Calculated properties

[r2SCAN] AlPt/SiO2 stack (remark: a learned potential made the glass): effective work function = 3.944 eV, separated-electrode WF = 4.427 eV, unrelaxed W_sep = 0.635 J/m2
[r2SCAN] crystalline TiW on amorphous ZrO2 with 4.5 O/nm² between them (remark: a learned potential made the glass; this method failed its lab check): effective work function = 3.762 eV
[r2SCAN] crystalline TiWN2/Al2O3 stack, interfacial oxygen 4.5 nm⁻² (remark: a learned potential made the glass; this method failed its lab check): effective work function = 5.072 eV
[r2SCAN] crystalline IrZn/HfO2 stack, interfacial oxygen 7 nm⁻² (remark: a learned potential made the glass; this method failed its lab check): effective work function = 5.180 eV
[r2SCAN] Al3Ti on amorphous HfO2 (remark: a learned potential made the glass; this method failed a lab check: effective work function on HfO₂): effective work function = 3.505 eV
[r2SCAN] crystalline MoTaN2/ZrO2 stack, interfacial oxygen 7 nm⁻² (remark: a learned potential made the glass; this method failed its lab check): effective work function = 5.085 eV
[r2SCAN] crystalline Hf3MoN4/Al2O3 stack (remark: a learned potential made the glass; this method failed its lab check): effective work function = 4.900 eV
[r2SCAN] Co3Ta on amorphous SiO2 (remark: a learned potential made the glass): effective work function = 4.096 eV, separated-electrode WF = 4.256 eV, unrelaxed W_sep = 1.171 J/m2